Computed values

DFT-r2SCAN gives Ba2HfO4 in I4/mmm a high-frequency dielectric constant of 4.07, a frequency of the softest optical mode at the Brillouin-zone center of 86 cm⁻¹ and a max. Gamma-point phonon frequency (incl. LO/TO splitting) of 640 cm⁻¹.